First-principles data

At the r2SCAN+rVV10 level, a freestanding Hf$_{0.5}$Zr$_{0.5}$O$_2$ membrane with (011) faces and 3 cation layers, derived from the centrosymmetric Pbcn polymorph (indexed on a 4.9 × 5.7 × 5.2 Å cell, Hf and Zr in alternate planes, bare) (remark: this method missed its lab check; it may have no barrier to the lower form; only metastable) shows a relaxation of the metal-layer spacing d_1,2 compared with the bulk crystal (first layer on the side with the higher vacuum energy level) of -8.3 % and a relaxation of the metal-layer spacing d_2,3 compared with the bulk crystal (first layer on the side with the higher vacuum energy level) of -8.2 %.

At the r2SCAN+rVV10 level, a vacuum-separated ZrO$_2$ (100) slab containing 6 cation planes and constructed from the non-centrosymmetric orthorhombic structure (space group Pca2_1) (polar axis c, with 1 × (O added as a peroxide) on each face per 26 Å² cell) (remark: not checked against measurements; it may have no barrier to the lower form; only metastable) shows an interlayer relaxation between cation layers 1 and 2 relative to the bulk (numbered from the surface, averaged over both faces) of 0.2 %, an interlayer relaxation between cation layers 2 and 3 relative to the bulk (numbered from the surface, averaged over both faces) of 0.7 % and an interlayer relaxation between cation layers 3 and 4 relative to the bulk (numbered from the surface, averaged over both faces) of 0.5 %.

At the r2SCAN+rVV10 level, a vacuum-separated HfO$_2$ (010) slab containing 6 cation planes and constructed from the non-centrosymmetric orthorhombic structure (space group Pca2_1) (polar axis c, 1×2 cell, bare) (remark: this method missed its lab check) shows an interlayer relaxation between cation layers 1 and 2 relative to the bulk (numbered from the surface, averaged over both faces) of -3.4 %, an interlayer relaxation between cation layers 2 and 3 relative to the bulk (numbered from the surface, averaged over both faces) of 0.2 % and an interlayer relaxation between cation layers 3 and 4 relative to the bulk (numbered from the surface, averaged over both faces) of -0.6 %.

According to r2SCAN+rVV10, an unsupported 7-cation-layer slab model of the rutile (P42/mnm) TiO$_2$ (001) surface (bare) (remark: this method missed its lab check) has an interlayer relaxation between cation layers 1 and 2 relative to the bulk (numbered from the surface, averaged over both faces) of -35.9 %, an interlayer relaxation between cation layers 2 and 3 relative to the bulk (numbered from the surface, averaged over both faces) of 25.2 % and an interlayer relaxation between cation layers 3 and 4 relative to the bulk (numbered from the surface, averaged over both faces) of -5.3 %.

According to r2SCAN+rVV10, a free-standing fluorite-type CeO$_2$ (Fm-3m) nanosheet with (100) faces and 7 cation layers (bare) (remark: this method missed its lab check) has an interlayer relaxation between cation layers 1 and 2 relative to the bulk (numbered from the surface, averaged over both faces) of 1.2 %, an interlayer relaxation between cation layers 2 and 3 relative to the bulk (numbered from the surface, averaged over both faces) of 0.3 % and an interlayer relaxation between cation layers 3 and 4 relative to the bulk (numbered from the surface, averaged over both faces) of 0.1 %.